Computed values

crystal, symmetry, case, theory, result
Ca23SnGe4O32, Amm2, -, HSE06, calculated band gap 2.07 eV
Zn2SiO4, R-3, Li on Zn's site, "r2SCAN, against HSE06's band edges", "defect's deepest level, from the nearer band edge 1.54 eV; defect's acceptor level, above the valence-band top 1.54 eV; defect's classical barrier to capture 0.94 eV; peak energy of the acceptor's emission 2.11 eV"
Sc32AuSb31, Im-3m, -, PBEsol, density 6.20 g/cm³; energy above competing phases 308 meV/atom; states at Fermi level 1.28 per eV per atom
SiSe, Cmc21, -, r2SCAN+D4, magnetic moment 0.00 μB per atom
ScCuIn2, Cmcm, -, r2SCAN+rVV10, shear modulus 43 GPa; Young's modulus 112 GPa
KFeH4P4O14, P-1, -, r2SCAN+rVV10, formation energy -2.04 eV per atom
inverse spinel MgIn2O4, P4122, -, r2SCAN+rVV10, volume 12.4 Å³ per atom
ZnBeSi2N4, Pc, -, r2SCAN+rVV10, calculated band gap 5.08 eV
Sc4Al3C6, P63/mmc, -, r2SCAN, volume 12.2 Å³ per atom
Tl2ZnSnTe4 (110) surface, I-42m, -, r2SCAN, surface energy 0.16 J/m²
Ta2NbC2, R-3m, -, r2SCAN, formation energy -0.69 eV per atom
In4GeS4, Pa-3, zinc replacing germanium, "r2SCAN, against HSE06's band edges", "defect's donor level, below the conduction-band bottom 1.44 eV"